Simulation summary

We ran r2SCAN on an O atom (neighbours Ga at 1.86 Å (which has 4 O), In at 2.13 Å (4 O), In at 2.14 Å (5 O); 2.62 Å from the defect) at an O vacancy (charge +1; the missing O was bonded to 2 In, 1 Ga and 1 Zn; nearest metals Ga at 1.9 Å, Zn at 2.0 Å, In at 2.2 Å, In at 2.3 Å and In at 3.7 Å) in InGaZnO$_4$ (amorphous, quench rate = 270 K/ps) (remark: not checked against measurements; a learned potential made the glass; it may ionize in a larger cell; this form is never the stable one in HSE06) and found that its one-third of the trace of the ¹⁷O hyperfine tensor is -125 MHz, its principal ¹⁷O hyperfine coupling constant of smallest magnitude is -119 MHz, its ¹⁷O HFC tensor principal value of intermediate magnitude is -121 MHz and its ¹⁷O HFC tensor principal value of greatest magnitude is -135 MHz.
When an O atom (neighbours Zn at 1.93 Å (which has 3 O), Zn at 1.97 Å (4 O), Zn at 2.02 Å (4 O), Zn at 2.16 Å (4 O); 5.0 Å from the defect) at an O vacancy holding one H (charge 0; as H on metal; the missing O was bonded to 1 Ga and 3 Zn; nearest metals Ga at 1.8 Å, Zn at 2.0 Å, Zn at 2.0 Å, Zn at 2.6 Å and In at 3.3 Å) in amorphous In-Ga-Zn oxide (In:Ga:Zn = 1:3:6) is calculated with LAK on r²SCAN geometries (remark: not checked against measurements; a learned potential made the glass; this form is never the stable one in HSE06), the one-third of the trace of the ¹⁷O hyperfine tensor is -62.0 MHz, the principal ¹⁷O hyperfine coupling constant of smallest magnitude is -50.6 MHz, the ¹⁷O HFC tensor principal value of intermediate magnitude is -50.7 MHz and the ¹⁷O HFC tensor principal value of greatest magnitude is -84.7 MHz.